- bond-breaking step BH₃* → BH₂* + H* on chlorine-precovered rhodium (111), 4.0 Cl nm⁻², surface cell area 1.01 nm²: r²SCAN+rVV10//rev-vdW-DF2 (remark: the same calculation in rev-vdW-DF2 missed its lab check on clean surfaces' barriers; the slab's lower magnetic state isn't used) activation barrier from the adsorbed reactant 0.15 eV, reverse activation barrier from the separately adsorbed products 0.18 eV, energy of the transition state less that on the clean surface, both relative to the gas 0.39 eV
- O(2×1)/Mo(110) with threefold-hollow adsorption at θ_O = 0.5, N atom (bonded to 2 C and Hf, and to 2 Mo of the surface) of intact adsorbed Hf(NMe2)4, at a coverage of 0.89/nm²: r²SCAN on r²SCAN+rVV10 geometries (remark: partly dissociated, with a bond stretched by over 18%; at best metastable, as a reacted form is lower) Bader charge of N (ground state) -1.25 e, Bader charge of N (with the core hole, counting its charge) -1.19 e, adsorbate's gain of Bader electrons with the core hole (which overstates the charge transfer) 0.51
- α-quartz silicon dioxide [P3₂21], N_O-Mg_Si associate, charge -1, spin 1, about C1 symmetry, nucleus: O with 2 Si at 1.60 to 1.61 Å, 2.7 Å from the atom with the most spin: HSE06 principal ¹⁷O hyperfine value (smallest in size) -3.72 MHz, principal ¹⁷O hyperfine value (middle in size) -4.42 MHz, principal ¹⁷O hyperfine value (largest in size) -9.49 MHz, core-polarization part of the isotropic ¹⁷O hyperfine coupling 1.45 MHz
- HfZrO₄ (HZO) [Pc], V_O-Al_Hf associate, polar orthorhombic phase, Hf and Zr in alternate (001) planes, charge 0, spin 1/2, on the O site with 2 Hf and 2 Zr at a mean 2.19 Å, about C1 symmetry, nucleus: Zr with 6 O at 2.04 to 2.28 Å, 3.45 Å from the atom with the most spin: PBEsol on HSE06 geometries net spin on the atom (in its Voronoi cell) 0.158 electrons
- bare Ru(0001), tricarbonyl(trimethylenemethane)ruthenium adsorbed on a full inhibitor layer of hexanethiol (bound by HexSH → C6H13S* + ½ H2; 5.7 per nm²), 1.57 nm² cell: r²SCAN+rVV10 (remark: not checked against measurements) molecular adsorption energy (negative if bound) -0.32 eV
- a-InGaZnO₄ at a low density of 5.53 g/cm³, O atom (bonded to 2 In and 2 Ga at 1.83 to 2.46 Å), quenched structure 2, no defects: r²SCAN with semicore states (remark: such values missed their lab check; a learned potential made the glass) quadrupole coupling C_Q of ¹⁷O 3.58 MHz
- In₂O₃ in the amorphous state, O atom (bonded to 3 In; to 4 In without the defect; 2.91 Å from the defect) at an O vacancy holding one H (charge +1; as H on metal; the missing O was bonded to 4 In; nearest metals In at 2.2 Å, In at 2.2 Å, In at 2.4 Å, In at 2.6 Å and In at 3.6 Å): HSE06 on r²SCAN geometries (remark: such values missed their lab check; a learned potential made the glass; includes a lasting rearrangement of the glass) quadrupole coupling C_Q of ¹⁷O 4.60 MHz
- reaction Hf(N(CH3)2)2* → Hf(CH3NCH2)(N(CH3)2)* + H* on Hf/N-terminated HfN(100): RPBE//rev-vdW-DF2 (remark: this method puts whole depositions too far uphill; the program warned about an electronic state) reaction energy (each species adsorbed separately) -0.31 eV
- free-standing HfO₂ slab (parent phase: polar orthorhombic Pca21, orientation: (100), cation layers: 4), c-axis polarization, 2 H₂O added to each side of the slab, in-plane cell area 25 Å²: HSE06 on r²SCAN+rVV10 geometries (remark: not checked against measurements) energy relative to the bulk monoclinic (P21/c) phase and free H2O at 0 K 85.5 meV per cation, energy of the crystal that it was cut from relative to the bulk monoclinic (P21/c) phase 72.4 meV per cation
- the reaction CH3CO* + O* → CH2CO* + OH* on Ni(111): r²SCAN+rVV10//rev-vdW-DF2 (remark: not checked against measurements) reaction energy (each species adsorbed separately) 0.12 eV
- (0001) face of beta-Si₃N₄ carrying 6.0 NH₂ sites and 6.0 NH sites per nm², loss peak (mostly the bend of NH bonded to two Si) in the infrared difference spectrum (after less before, reacting groups only, field normal to the surface, 20 cm-1 line width) of the step N-H* + SiH3(NiPr2) → N-SiH3* + HNiPr2, cell area 1.5 nm²: r²SCAN+rVV10 (remark: not checked against measurements; the product may have lower forms) infrared intensity lost (per cell, as that of one line of the same height) 1.3 km/mol
- polar Pca2₁ ZrO₂ containing Ba on 3.12% of cation sites together with compensating O-site vacancies on 1.56% of O sites, (001) film, biaxial strain ε = -1%, one Zr₃₁BaO₆₃ quasirandom cell, lowest-lying unconstrained +P to −P path found, 32 f.u.: r²SCAN+rVV10 (remark: not checked against measurements) switching barrier 29.0 meV per formula unit
- α-gallium(III) nitride, Hᵢ-Ca_Ga associate, charge 0, Cs symmetry, local vibrational mode: the highest of 4, mainly a stretch of N-H: RPBE at r²SCAN's lattice harmonic wavenumber 3337 cm-1
- F-loss channel forming Zr(NH₂)⁻ in DEA to gaseous ZrF(NH₂): CCSD(T)//ωB97X-D3(BJ) (remark: not checked against measurements; a ground state's spin is unsure) thermochemical threshold energy at 0 K 6.09 eV
- first transition state in the aqueous cleavage of the Si-Si bond of Si(OH)3-SiH3 (a cluster model of silicon) by OH⁻, 1 further explicit water, etchant at 1 mol/L, associative path; at this point: Si-O forms and H transfer: ωB97M-V/SMD//B3LYP-D4 Si-Si Wiberg bond order (bond to the leaving group) 0.88, intrinsic atomic orbital charge on the central Si 1.54 e, intrinsic atomic orbital charge on the leaving Si 0.26 e, Si-O Wiberg bond order (forming bond) 0.22
- AlN(101̄0) with all Al on-top sites singly occupied by NH₂ and all N on-top sites by H, band of the antisymmetric N-H stretch of weakly hydrogen-bonded NH2 bonded to Al (4 modes per cell) at the reacting site before the step N-H* + Hf(NMe2)4 → N-Hf(NMe2)3* + HNMe2, cell area 0.9 nm²: r²SCAN+rVV10 harmonic wavenumber (intensity-weighted mean) 3554 cm-1, harmonic wavenumber with D in place of H 2613 cm-1
- F on O's site in amorphous In-Ga-Zn oxide (In:Ga:Zn = 4:1:1), at an O site originally bonded to Ga at 1.82 Å, In at 2.11 Å, In at 2.17 Å, Fermi level at the conduction band minimum, against ½F2 and ½O2: HISS (remark: a learned potential made the glass; not checked against measurements; one site in one model) formation energy (charge +1) -0.96 eV, formation energy (charge -1) 1.68 eV
- gas-phase reaction Si(OMe)3(acac) → Si(OMe)2(acac) + OMe, acac: acetylacetonato: a collision-limit estimate on r²SCAN-D4//PBE0-D3(BJ) (remark: not checked against measurements) log10 of an upper bound on the high-pressure rate constant in s⁻¹ (200 °C) -10.1, log10 of an upper bound on the high-pressure rate constant in s⁻¹ (300 °C) -4.9, log10 of an upper bound on the high-pressure rate constant in s⁻¹ (400 °C) -1.3
- interstitial H near the interface of amorphous HfO2 on amorphous InGa3Zn2O8, 0.2 Å into the amorphous InGa3Zn2O8 from interface 1, bonded to 1 O at charge +1, bonded to 1 Hf + 1 Zn at charge -1: HSE06 (remark: one site in one model; this method missed its lab check) isotropic H-1 hyperfine coupling of the atom with the most spin (charge state 0) 1235.2 MHz
- solid Al(C9H19N)(C3HF6O)3 (C9H19N has SMILES CC1(C)CCCC(C)(C)N1, C3HF6O has SMILES [O-]C(C(F)(F)F)C(F)(F)F), molecular solid, P21/c, 4 f.u. per primitive cell, assumed isostructural with the indium analogue: r²SCAN+rVV10//rev-vdW-DF2 (remark: the same calculation in rev-vdW-DF2 missed its lab check on differences between like compounds) static sublimation energy (no vibrations) 155.1 kJ/mol, sublimation enthalpy at 298 K (estimated as the static energy minus 2RT) 150.1 kJ/mol
- indium gallium oxide (amorphous, 3 In per 1 Ga), O atom (bonded to 1 In and 2 Ga; 2.42 Å from the defect) at an O vacancy holding two H (charge 0; as two H on metals; the missing O was bonded to 1 In and 2 Ga; nearest metals Ga at 1.8 Å, In at 2.2 Å, Ga at 2.5 Å, Ga at 2.9 Å and Ga at 3.5 Å): r2SCAN (remark: such values missed their lab check; a learned potential made the glass) quadrupole coupling C_Q of ¹⁷O 6.28 MHz, field-gradient asymmetry η 0.29
- SiH₂Cl₂ adsorbed on the hydroxylated (0001) surface of wurtzite ZnO with 5.6 bridging OH per nm², undissociated, 0.92 molecules/nm²: r²SCAN+rVV10 (remark: not checked against measurements; the slab has an unscreened polarization field; at best metastable, as a reacted form is lower in r2SCAN+rVV10; a bond of the surface opens) adsorption energy (negative if bound) -1.72 eV
- the gas-phase dissociative ionization e⁻ + Hmmp → mmp⁺ (rearranged) + H + 2 e⁻, parent molecule: 1-methoxy-2-methyl-2-propanol, mmp: 1-methoxy-2-methyl-2-propoxyl radical: CCSD(T)//ωB97X-D3(BJ) thermochemical threshold energy at 0 K 10.12 eV
- zinc-blende boron nitride, Ni_B: r²SCAN with HSE06 band edges (remark: less sure for a partly filled d or f shell; a charge may not be stable; the host's gap may be too narrow; this method missed its lab check) transition level above valence band (+2/+1) 0.16 eV, transition level below conduction band (+2/+1) 5.63 eV
- 2% biaxially compressed free-standing ML 2H-MoS₂ containing one S_Mo defect: rev-vdW-DF2 (remark: such values missed their lab check) transition level above valence band (+1/0) -0.03 eV, transition level below conduction band (+1/0) 1.84 eV, transition level relative to the vacuum level (+1/0) -6.10 eV, transition level above valence band (0/-1) 1.29 eV, transition level below conduction band (0/-1) 0.52 eV, transition level relative to the vacuum level (0/-1) -4.77 eV
- hydroxylated α-Al2O3(0001), with 15.3 bridging OH per nm², F atom (in F5Mo; bonded to Mo) of the adsorbed product of the step O-H* + MoF6 → O-MoF5* + HF, coverage 0.73 per nm²: r²SCAN+rVV10 (remark: the product may have lower forms) bond length F-Mo 1.88 Å, height above the adsorbate-free surface's top heavy atom 4.2 Å
- Σ9 (114)[1-10] symmetric tilt grain boundary in rock-salt TiC: PBEsol + Landauer transport (remark: the same calculation in r2SCAN missed its lab check on pure metals' clean boundaries) specific resistance 8.87 fΩ m², mean electron reflection probability 73.7 %, Landauer conductance per area 0.08308 ×10¹⁵ S/m²
- diamond cubic silicon [Fd3̄m], Sb_Si, defect charge +1, carrier-phonon scattering not included: PBEsol (partly with r²SCAN force constants) + T-matrix and Boltzmann transport (remark: the same calculation in r2SCAN missed its lab check on dopants that give free carriers) threshold defect concentration (lowering the lattice thermal conductivity at 300 K by 10%) 3.6e+18 cm⁻³, threshold defect concentration (lowering the lattice thermal conductivity at 300 K by 50%) 9.1e+19 cm⁻³
- polar orthorhombic (Pca21) Hf0.5Zr0.5O2 with In on 12.5% of the cation sites and Ta on 12.5% of the cation sites, stress-free, one quasi-random Hf12Zr12In4Ta4O64 cell, lowest unconstrained path found for polarization reversal in 32 formula units: PBEsol (remark: not checked against measurements) switching barrier 44.7 meV per formula unit
- fcc Ir(111)/HfN(001)/fcc Ir(111) junction with 4 atomic layers of rock-salt HfN, bottom-up layer order, 5:3:5 surface meshes in the common cell, largest strain 2.7%, in-plane misorientation of close-packed rows 14° between layers 1 and 2 and 14° between layers 2 and 3, crystal axes of the two leads aligned: r2SCAN (remark: an idealized interface) net Bader charge per area of the lower Ir -6.1 e/nm², net Bader charge per area of the HfN 12.3 e/nm², net Bader charge per area of the upper Ir -6.1 e/nm²
- the gas-phase reaction WCl3(NMe2)3 → WCl2(NMe2)3 + Cl: a collision-limit estimate on ωB97M-V//PBE0-D3(BJ) (remark: not checked against measurements; the functionals disagree widely) log10 of an upper bound on the high-pressure rate constant in s⁻¹ (200 °C) -11.1, log10 of an upper bound on the high-pressure rate constant in s⁻¹ (300 °C) -6.2, log10 of an upper bound on the high-pressure rate constant in s⁻¹ (400 °C) -2.7
- amorphous 5:1:3 indium-gallium-zinc oxide, Zn atom (bonded to 4 O; 3.74 Å from the defect) at an O vacancy (charge +2; the missing O was bonded to 2 In and 1 Zn; nearest metals Zn at 2.0 Å, In at 2.4 Å, In at 2.5 Å, In at 3.4 Å and In at 3.5 Å): r2SCAN (remark: not checked against measurements; a learned potential made the glass; without the cell's charged background, about 0.2 eV higher per unit of positive charge; with the core hole its sign may differ) initial-state Zn 1s binding-energy shift (relative to its element's mean in the defect-free film) 0.21 eV, initial-state Zn 1s binding-energy shift (relative to the same atom without the defect) 0.03 eV